DFT results

At the HSE06 hybrid DFT level, cubic TbN in Fm-3m (remark: 4f levels left out) shows a calculated band-gap energy of 0.79 eV.

According to r2SCAN+rVV10, rhombohedral Ce3LaRb4Se8 in R-3m has a ΔEf of -2.03 eV per atom.

According to r2SCAN meta-GGA, hexagonal Zn3PdY3Si2 in P-62m has a mean ε2 over 800–2500 nm (interband only, no Drude term) of 25.

At the r2SCAN meta-GGA level, trigonal ThKCsF6 in P-31c shows an electric field gradient Vzz at F of 0.76 ×10²¹ V/m² and an EFG asymmetry parameter η at the F site of 0.21.